Within rev-vdW-DF2, ruthenium replacing one molybdenum atom 0.1 Å below the tetragonal MoSi₂(110) surface terminated by molybdenum and silicon (remark: this method missed its lab check on pure metals) is found to have a substitution energy of Ru for Mo relative to bulk Ru and bulk Mo of -1.08 eV and a solute segregation energy (zero at the corresponding site 4.6 Å deep, negative where this site is more stable) of -1.45 eV.
An In atom (bonded to 6 O; 3.45 Å from the defect) at an O vacancy holding one H (charge -1; as H on metal; the missing O was bonded to 3 In and 1 Ga; nearest metals In at 1.9 Å, In at 2.0 Å, Ga at 2.1 Å, In at 2.7 Å and Ga at 3.7 Å) in amorphous indium-gallium oxide (3:1 In:Ga) was studied in r²SCAN (remark: not checked against measurements; a learned potential made the glass; it may ionize in a larger cell; metals trap two of the electrons, and in HSE06 such forms are almost never as stable as charge +1; without the cell's charged background, about 0.2 eV higher per unit of positive charge; with the core hole its sign may differ), where its initial-state chemical shift of the In 1s binding energy from its mean in the defect-free film equals 0.19 eV and its initial-state indium 1s core-electron binding energy minus that of the same atom without the defect equals 0.22 eV.
A nearest-neighbor Sc_Hf–Sn_Hf pair in baddeleyite-type HfO₂ (charge 0, spin 1/2, about C1 symmetry, nucleus: O with 3 Hf at 2.03 to 2.16 Å, 2.78 Å from the atom with the most spin) was studied in r2SCAN on HSE06 geometries, where its ¹⁷O NQCC equals -1.28 MHz and its local spin population from Voronoi analysis equals 0.064 electrons.
interstitial H in amorphous In-Ga-Mg oxide (In:Ga:Mg = 1:1:1) (mean over sites) was studied in HSE06 + transition-state theory with r2SCAN prefactors (remark: a learned potential made the glass; not checked against measurements; in r2SCAN it would probably ionise first at some sites), where its common logarithm of the jump frequency in s⁻¹ for the lowest-barrier H migration step among metal cations, charge state -1, at 100 °C equals 1.7, its common logarithm of the jump frequency in s⁻¹ for the lowest-barrier H migration step among metal cations, charge state -1, at 250 °C equals 5.0 and its common logarithm of the jump frequency in s⁻¹ for the lowest-barrier H migration step among metal cations, charge state -1, at 400 °C equals 6.8.
Within rev-vdW-DF2, SiBr₂Cl adsorbed on the Si-terminated Mo₃Si(110) surface pre-covered by 11.8 O nm⁻² (1.35 nm² cell) (remark: the surface itself rearranges; the layer rearranges into a higher form than its reference, and a lower one may exist; the layer has a lower arrangement that the search missed) is found to have a q_ads (Bader) of -0.37 e, a work function change upon adsorption, ΔΦ of -0.14 eV and a highest harmonic wavenumber of the adsorbate of 523 cm-1.
N on O's site next to Sn on Ga's site in β-Ga2O3 in C2/m (charge +1, spin 1/2, on the Ga site with 6 O at a mean 2.00 Å and the O site with 3 Ga at a mean 1.87 Å, about Cs symmetry) was studied in DD-PBE0 on HSE06 geometries, where its total spin-up minus spin-down population of the Ga atoms equals -0.01 electrons, its total spin-up minus spin-down population of the N atoms equals 0.88 electrons, its total spin-up minus spin-down population of the O atoms equals 0.13 electrons and its total spin-up minus spin-down population of the Sn atoms equals 0.00 electrons.
Within BEEF-vdW on rescaled rev-vdW-DF2 geometries, Ru(101̄1) with subsurface interstitial N (1.5 N atoms/nm², most stable site up to 2.15 Å deep) (remark: the same calculation in rev-vdW-DF2 missed its lab check on pure metals) is found to have an E_abs(N) vs. NH₃(g) − 3/2 H₂(g) (exothermic if < 0) of 1.95 eV and an E_rel with respect to N_ads of 2.01 eV.
Within r2SCAN+rVV10//rev-vdW-DF2, the reaction Rh(EtCp)(CO)2* → Rh(EtCp)(CO)* + CO* on Rh(111) precovered with 1.3 (EtCp) per nm² (1.57 nm² cell) (remark: the same calculation in rev-vdW-DF2 missed its lab check on clean surfaces' barriers; the slab's lower magnetic state isn't used) is found to have an activation barrier relative to the adsorbed reactant of 0.05 eV and a saddle-point energy with respect to the gaseous reactant of -3.91 eV.
The band of the Si-H stretch of SiH bonded to three Si (2 modes per cell) beside the reacting site before the step SiH3CH3(g) → SiH3* + CH3* (at two bonded surface atoms (bare Si and bare Si)) on Si(110) slab with H atoms on the remaining surface sites (1.3 nm² cell) was studied in rev-vdW-DF2 (remark: not checked against measurements), where its surface-normal component of the infrared intensity per cell equals 15 km/mol.
gaseous TeEtF (name: ethylfluorotellurium) was studied in binary-encounter-Bethe (BEB) theory on G0W0 levels//ωB97X-D3(BJ) (remark: this method missed its lab check), where its peak total electron-impact ionisation cross-section equals 12.1 Å².
A C atom (in C6MoO5; bonded to Mo, and to 2 Si and 2 Ti of the surface) of reacted Mo(CO)6 (split into C6MoO5 (on Si and Ti) and O (on Si and Ti)) on clean C54-TiSi₂(001) slab (coverage 0.64 per nm²) was studied in r2SCAN ΔSCF on r2SCAN+rVV10 geometries (remark: its lab check passed, but had no case like this; the thin slab distorts; the surface is metastable, as it has a lower form; other products may be lower), where its C 1s binding energy (referenced to the Fermi level, calibrated to one measured line) equals 282.76 eV.
A nearest-neighbor Zr_In–Oᵢ pair in bixbyite In₂O₃ in Ia3̄ (in its lowest form at each charge) was studied in HSE (remark: the pair may not be bound; not checked against measurements), where its relaxation volume for q = +2, EF at the VBM equals 10.3 Å3 and its relaxation volume in charge state +2 with the Fermi level at the conduction band minimum equals 22.2 Å3.
Within r2SCAN ΔSCF, an O atom (neighbours Ga at 1.88 Å (which has 3 O), In at 2.10 Å (5 O), In at 2.15 Å (5 O); 3.01 Å from the defect) at an O vacancy with one H 2.3 Å away (charge -1; as H on metal; the missing O was bonded to 1 In and 2 Ga; the metals nearest to the vacant site are Ga at 1.7 Å, In at 1.7 Å, Ga at 2.2 Å, Zn at 3.2 Å and In at 3.2 Å) in amorphous InGaZnO_x (In/Ga/Zn molar ratio 2/1/1) (remark: not checked against measurements; a learned potential made the glass; it may ionize in a larger cell; metals trap two of the electrons, and in HSE06 such forms are almost never as stable as charge +1; without the cell's charged background, about 0.2 eV higher per unit of positive charge) is found to have an O 1s core-level binding energy shift relative to the O average in the defect-free film of -0.24 eV.
hydrogen transfer to the surface (SiH₃Cl* → SiH₂Cl* + H*) on Si-terminated NbSi₂(101̄2) with an initial Si adatom density of 13.7 nm⁻² (1.53 nm² cell) was studied in rev-vdW-DF2 (remark: this method missed its lab check on clean surfaces' barriers; the layer has a lower arrangement that the search missed), where its activation barrier relative to the adsorbed reactant equals 0.50 eV and its saddle-point energy with respect to the gaseous reactant equals 0.11 eV.
Within r²SCAN, the (10-10) surface of MoC in P-6m2 (WC-type structure, 17.7 Å slab, relaxed in the 1×1 cell, cut between atomic planes 1.68 Å apart, with C outermost on one side and Mo on the other) is found to have a work function Φ (on the side cut with C outermost) of 5.4 eV and a work function Φ (on the side cut with Mo outermost) of 4.7 eV.
O₂ on chlorinated α-Al₂O₃(0001) whose surface carries 5.1 terminal Cl and 5.1 bridging OH groups per square nanometre (coverage 0.73 per nm², intact) was studied in rev-vdW-DF2//r2SCAN+rVV10 (remark: not checked against measurements), where its adsorption energy, defined as E(adsorbate/surface) − E(surface) − E(free adsorbate) equals -0.07 eV.
the homogeneous gas-phase protolytic reaction between Al(CH₃)ClI and HI producing AlClI₂ and CH₄ was studied in ωB97M-V//ωB97X-D3(BJ), where its Eckart tunneling correction factor for the highest transition state at 100 °C equals 1.6, its Eckart tunneling correction factor for the highest transition state at 200 °C equals 1.3, its Eckart tunneling correction factor for the highest transition state at 300 °C equals 1.2 and its Eckart tunneling correction factor for the highest transition state at 400 °C equals 1.1.
the Co(CO)₃(NO)/CoAl(110) adsorption system (Al/Co-terminated, precovered with 17.6 Co atoms nm⁻²) (0.91 nm² cell) was studied in optB88-vdW//rev-vdW-DF2 (remark: the same calculation in rev-vdW-DF2 missed its lab check on clean surfaces; it may split as it lands), where its energy of adsorption (negative = exothermic) equals -3.82 eV.
Within r²SCAN, the (101) surface of SnO2 in P42/mnm (rutile-type structure, 15.9 Å slab, relaxed in the 1×1 cell, cut between atomic planes 1.03 Å apart, with O outermost on both sides, for the outermost O atom) is found to have an atomic displacement along the outward surface normal from the bulk-truncated position of 0.02 Å, a displacement parallel to the surface from the ideal bulk site of 0.05 Å, a Bader charge of -1.20 e and a closest O-Sn contact of 1.973 Å.
Within transition-state theory on HSE06//r2SCAN+rVV10 with r2SCAN+rVV10's prefactor, a single Si adatom on bare GaAs(110) (remark: the same calculation in r2SCAN+rVV10 missed its lab check on barriers; the adatom is metastable, as it's lower once it enters or rearranges the surface) is found to have a hopping rate per path in the easiest direction at 25 °C of 9700 s⁻¹, a hopping rate per path in the easiest direction at 100 °C of 530000 s⁻¹, a hopping rate per path in the easiest direction at 250 °C of 5e+07 s⁻¹ and a hopping rate per path in the easiest direction at 400 °C of 6.2e+08 s⁻¹.
Within GGA-PBEsol, the C54 TiSi₂(001)/3C-SiC(111) (Si-terminated) coincidence interface with Ru at a substitutional Ti site (one solute atom per 0.59 nm², matched at 3:7 surface cells, rotated by 10.7°, SiC strained by 1.6% and 1%, with a the shortest axis and c the longest) (remark: the same calculation in r2SCAN missed its lab check; an idealized interface, with no sites tried inside the SiC; includes a transfer of charge that parted faces wouldn't have) is found to have a change in Griffith work of interfacial separation per solute atom (Rice-Wang, negative if embrittling), solute on the SiC fracture surface of 2.79 eV.
the aqueous cleavage of the Si-O bond of Si(OSiH3)F2-OSiH3 (a cluster model of SiO2) by F⁻ (6 further explicit waters, etchant at 1 mol/L, associative path) was studied in r2SCAN-D4/SMD//B3LYP-D4 (remark: this method missed its lab check), where its G(TS4) − G(separated reactants) for H transfer at 25 °C equals 9.9 kJ/mol, its free energy of the adduct INT4 relative to the isolated reactants at 25 °C equals 15.4 kJ/mol, its Gibbs free energy at 25 °C of the fifth transition structure (breaking Si–O bond) referenced to the infinitely separated reactants equals 20.8 kJ/mol and its G(product complex) − G(separated reactants) at 25 °C equals -11.4 kJ/mol.
Ir in place of one Co atom 0.1 Å below the Co/Si-terminated CoSi(100) surface was studied in BEEF-vdW on rescaled rev-vdW-DF2 geometries (remark: the same calculation in rev-vdW-DF2 missed its lab check on pure metals; the clean slab may be magnetic), where its reaction energy for substituting Ir for Co, consuming solid Ir and forming ferromagnetic solid Co equals -0.41 eV.
A Ga atom (bonded to 4 O; 3.28 Å from the defect) at interstitial H (charge -1; as H on metal; nearest metals Ga at 1.6 Å, Ga at 3.3 Å, Ga at 3.4 Å, Ga at 3.5 Å and Ga at 3.5 Å) in amorphous gallium-zinc oxide (2:1 Ga:Zn) was studied in r²SCAN (remark: such values missed their lab check; a learned potential made the glass; usually not the lowest form at this charge), where its C_Q (e²qQ/h) of ⁷¹Ga equals 19.3 MHz and its quadrupole asymmetry parameter η equals 0.50.
Within binary-encounter-Bethe (BEB) theory on G0W0 levels//ωB97X-D3(BJ), gaseous Ir(Me-amd)(CO)2 (name: dicarbonyl(N,N'-dimethylacetamidinato)iridium) (remark: not checked against measurements) is found to have a peak total electron-impact ionisation cross-section of 28.9 Å² and an electron energy at the peak of the ionisation cross section of 78 eV.
A Si atom (bonded to 3 O at 1.60 to 1.72 Å and 1 N at 1.73 Å; 1.5 Å from the defect's centre; 1.0 Å into the amorphous SiO2 from the interface at the N face (000-1) of GaN) at an O vacancy (charge +2; 1.7 Å into the amorphous SiO2 from the interface at the N face (000-1) of GaN) in a stack of GaN capped with SiO₂ on its polar surfaces was studied in HSE06 ΔSCF (remark: atoms' shifts narrowly missed their lab check; one small model of the interface; atoms move off their sites; the frozen core made Si's shifts 12% too large in test molecules), where its Si 2p binding energy shift relative to the average inside the defect-free amorphous SiO₂ equals 1.41 eV.
Within HISS, a Ge vacancy defect near the (001) Ge/Al₂O₃ interface (7.6 Å into the Ge from interface 1, the upper (001) face of Ge against Al2O3, at a site bonded to 4 Ge) (remark: one site in one model; includes a wider rearrangement of the stack; a nearby site is lower; a lower state of another sort isn't counted; not converged with the cell's size; the same calculation in HSE06 missed its lab check) is found to have an effective U for charge state -3 of 0.34 eV.
gaseous CdBr (name: cadmium monobromide) was studied in binary-encounter-Bethe (BEB) theory on G0W0 levels//ωB97X-D3(BJ) (remark: this method missed its lab check), where its peak total electron-impact ionisation cross-section equals 9.52 Å².
Within r2SCAN molecular dynamics, the recoil ejection of Si(NH2) from the surface of amorphous Si₂N₂O whose surface holds 1.7 NH₂, 3.4 OH and 3.4 NH per square nanometre (kick along the outward normal to the group Si(NH2) as a whole, which has 2 Si-O and 1 Si-N bonds to the surface and whose Si lies 2.33 Å below the highest atom, 1.18 nm² cell at 0 K, one trajectory after a recoil of 21.56 eV) (remark: a learned potential made the glass) is found to have a ΔE_pot at 5.59 fs of 2.94 eV, a ΔE_pot at 11.47 fs of 7.78 eV, a ΔE_pot at 19.14 fs of 11.64 eV, a ΔE_pot at 29.23 fs of 13.87 eV, a ΔE_pot at 39.73 fs of 15.04 eV and a ΔE_pot at 51.73 fs of 15.05 eV.
Within r²SCAN, an N(Si)2(Ga) dangling-bond defect near the interfaces of Si₃N₄ with the polar faces of GaN (1.4 Å into the amorphous Si3N4 from interface 1, the Ga face, (0001), of GaN against Si3N4) (remark: one site in one model; the glass itself may hold the carrier; the carrier is trapped on other atoms nearby; the same calculation in HSE06 missed its lab check) is found to have a Fermi level position above the GaN VBM where the stable charge state changes between 0 and -1 of 0.85 eV.
gaseous Ta(NtBu)F2 (name: (tert-butylimido)difluorotantalum) was studied in G0W0@ωB97X-D3(BJ)//ωB97X-D3(BJ) (remark: not checked against measurements), where its IE of occupied level 13, numbered from the top with degenerate levels merged equals 15.8 eV, its IE of occupied level 14, numbered from the top with degenerate levels merged equals 15.8 eV, its IE of occupied level 15, numbered from the top with degenerate levels merged equals 16.3 eV, its IE of occupied level 16, numbered from the top with degenerate levels merged equals 17.9 eV, its IE of occupied level 17, numbered from the top with degenerate levels merged equals 22.4 eV and its IE of occupied level 18, numbered from the top with degenerate levels merged equals 23.0 eV.
the aqueous equilibrium [Ti(H2O)6]³⁺ + C3H2O4²⁻ ⇌ [Ti(C3H2O4)(H2O)4]⁺ + 2 H2O (ligand, in any protonation state: malonate) was studied in r2SCAN-D4/SMD//B3LYP-D4 with 12 explicit outer waters (remark: the same calculation in ωB97M-V/SMD missed its lab check; the method's mean absolute error on like measurements is 2.9 log units), where its log10 of the stability constant at 25 °C equals 10.7.